DFT results

Calculations on neutral oxygen at an interstitial site (Oᵢ) in SrAg₄Ge₂ [P2/m] (28-atom host supercell) with hybrid DFT (HSE06) yield a D(E) averaged from about 0.4 eV below to about 0.4 eV above EF of 0.285 states/eV per atom.
With DFT-PBEsol, we obtain for a neutral calcium monovacancy (VCa) in Ca₂Pt₄Ga₃Al [P4̄m2] (30-atom host supercell) a D(E) averaged from about 0.4 eV below to about 0.4 eV above EF of 0.406 states/eV per atom.
With PET-OMat-S+D3(BJ) (machine-learned potential), we obtain for a (010) slab of Cd₂P₃I [C2/c] (thickness t = 4.6 Å) a γ_surf of 0.80 J/m^2.
With OFR2, we obtain for Cu₄TlS₃ [P4/mmm] a D(E) averaged from about 0.4 eV below to about 0.4 eV above EF of 0.501 states/eV per atom.
With hybrid DFT (HSE06), we obtain for a (100) slab of Ti₂Pt₂In [P4/mbm] (thickness t = 7.4 Å) a WF of 4.14 eV.
Calculations on a neutral sulfur monovacancy (VS) (site 4 of 5) in TiPt₄S₁₀ [P3̄m1] (45-site supercell, all Δμ = 0 relative to the elemental phases) with r2SCAN+D3(BJ) yield a defect formation enthalpy ΔHf of 2.13 eV.
With DFT (LDA), we obtain for PtNi₃GeSi₃ [R3] a D(E) averaged from about 0.4 eV below to about 0.4 eV above EF of 0.403 states/eV per atom.
Calculations on the (110) surface of Hf3Te [I-4] (7.9 Å film) with DFT-PBEsol yield a D(E) averaged from about 0.2 eV below to about 0.2 eV above EF of 0.919 states/eV per atom.
With optB88-vdW, we obtain for In substituting for Ge in Cu2ZnGeTe4 [I-4] (1 in 5) (remark: doubtful) a substitutional energy of -0.58 eV.
With r2SCAN+rVV10, we obtain for a neutral scandium interstitial (Scᵢ) in Sc₈N₅ [R3̄m] (supercell size: 52 atoms, chemical potential limit: Sc-rich) a defect formation enthalpy ΔHf of 4.83 eV.
With WC, we obtain for a (100) slab of LaRh₂Si₂ [I4/mmm] (thickness t = 8.2 Å) a WF of 4.16 eV.
Calculations on an iridium-for-germanium substitution (IrGe) in stannite CZGeSe [I4̄2m] (1/4 substitution) with DFT (r2SCAN) yield a unit cell dimension a of 5.594 angstrom, a cell length c of 11.09 angstrom, an average nearest-neighbor distance at the 4-coordinate dopant site of 2.382 angstrom and a per-atom volume change ΔV/V0 of -0.374 %.
Calculations on Sr₂CoAuN [P4/mmm] with BEEF-vdW yield a D(E) averaged from about 0.4 eV below to about 0.4 eV above EF of 0.458 states/eV per atom.
Calculations on a neutral ruthenium monovacancy (VRu) in Sc₃Ru₂Ir [P4/mmm] (24-atom host supercell) with optB88-vdW yield a D(E) averaged from about 0.4 eV below to about 0.4 eV above EF of 0.570 states/eV per atom.
Calculations on ordered Ag₄Al₁.₅Ga₁.₅ [Pm] with DFT (r2SCAN) yield a mass per unit volume of 8.139 g/cm3, a mean nearest-neighbour (NN) spacing of 2.779 angstrom, a unit cell dimension a of 5.053 angstrom, a b-axis length of 2.956 angstrom, a cell length c of 15.85 angstrom and a lattice parameter β (conventional cell) of 96.37 °.
Calculations on a (100) slab of KNaEuNbO₅ [P4/nmm] (thickness t = 11.3 Å) with DFT-PBEsol yield a WF of 3.37 eV.